DFT results

| Compound | Symmetry | Method | Result |
|---|---|---|---|
| NiPt5 | C2/m | r2SCAN meta-GGA | elastic tensor component C46 17.6 GPa |
| InSc₂CuS₄ | Cmcm | r2SCAN meta-GGA | formation energy from the elements -1.47 eV/atom |
| K2MnF5 | C2/c | r2SCAN+U | highest spin moment in any atom-centred sphere 3.29 μ_B; mean spin splitting ⟨ΔEs⟩ of the filled bands (topmost 1 eV) 0.008 eV; average spin splitting within 1 eV above the conduction band minimum 0.023 eV; energy of the most stable non-altermagnetic spin configuration with respect to the most stable altermagnetic one 0.0 meV per magnetic atom |
| Ni₄LaSi₂ | I4/mcm | r2SCAN meta-GGA | B0 160 GPa |
| MoTiB₄ | Immm | r2SCAN meta-GGA | elastic tensor component C44 222 GPa; elastic tensor component C55 227 GPa; elastic tensor component C66 266 GPa |
| SbP₃O₉ | Cc | r2SCAN meta-GGA | B0 44 GPa |
| NbTi₅ | Cmmm | r2SCAN meta-GGA | average Bader volume per Ti atom 16.2 Å3; average Bader volume per Nb atom 25.4 Å3 |
| Nb₄InO₅F | P4/mmm | r2SCAN meta-GGA | electronic density of states at the Fermi level N(EF) 0.18 per eV per atom |
| Ti₃MgN | Cmcm | r2SCAN meta-GGA | ε2^inter(3 eV) 10; ε2^inter(5 eV) 8.0 |
| CrMnMg₆O₈ | P4/mmm | r2SCAN+U | NN Cr–O separation 2.07 Å; NN Mg–O separation 2.09 Å; NN Mn–O separation 2.15 Å |
| Al₃V₂Ti₄C₃ | C2/c | r2SCAN meta-GGA | mean atomic volume 13.1 Å³/atom |
| Np₃AgNa₃S₈ | R3̄m | r2SCAN meta-GGA | distance to the convex hull 69 meV/atom; atomization energy per atom 4.41 eV/atom; crystallographic density Dx 5.30 g/cm³; formation energy with SOC -1.550 eV/atom |